Computed values

Calculations on BaTh(PO4)2 (C2/c) with r2SCAN meta-GGA yield a computed band gap of 5.83 eV.